First-principles data

Mo substituting for Mn in L10 MnGa (P4/mmm) (under +1.5% of biaxial strain in the (001) plane, 25% Mo) was studied in DFT-PBEsol, where its density of states within about 0.4 eV of the Fermi level equals 0.573 states/eV per atom, its spin polarisation near the Fermi level equals -11.60 %, its net spin moment of the cell equals 8.672 μB and its largest spin moment on one atom equals 2.708 μB.
Within r2SCAN+rVV10, a two-dimensional crystal of TiSnSe₄ (No. 12) (3-layer slab) is found to have a work function of 5.89 eV.
Ag₃Zn (111) (No. 221) (11.5 Å thick film) was studied in DFT-PBEsol, where its density of states within about 0.2 eV of the Fermi level equals 0.312 states/eV per atom.
Within SevenNet-l3i5 (machine-learned potential), Cs₆O₂ICl (No. 187) is found to have a volume of 41.3 Å³/atom.
Within SevenNet-l3i5 (machine-learned potential), the (010) surface of TiNbO4 (Cmmm) (10.1 Å film) is found to have a surface energy of 0.57 J/m2.
Hg incorporated on the In sublattice (Hg_In) in InGa₂AlO₆ (No. 146) (site fraction 1/4) was studied in PBE+D3, where its net spin moment of the cell equals 1 μB and its largest spin moment on one atom equals 0.138 μB.
Sb substituting for Si in 2H-SiC (P63mc) (1 in 18) was studied in DFT-r2SCAN, where its lattice constant a equals 3.109 Å, its lattice constant c equals 5.076 Å, its mean distance from the doped site to its 4 nearest neighbours equals 2.092 Å and its change in volume per atom equals 2.845 %.
Within EAM (force field), TiWAl₄ (No. 38) is found to have a lowest optical phonon at the zone centre (negative if imaginary) of 105.7 cm⁻¹.